DFT results

ωB97M-V//ωB97X-D3(BJ) predicts that the gas-phase dissociation AlMeBr → AlMe + Br (remark: not checked against measurements) has a bond cleavage energy at 0 K of 2.76 eV.
rev-vdW-DF2 predicts that the reaction SiH2OC(CH3)(CHC(CH3)(O))* → SiHOC(CH3)(CHC(CH3)(O))* + H* on Ir(211) (remark: this method missed its lab check; a pose with a barely broken bond is lower; the saddle is mainly another motion than the bond's breaking) has a reaction barrier measured from the adsorbed reactant of 0.21 eV.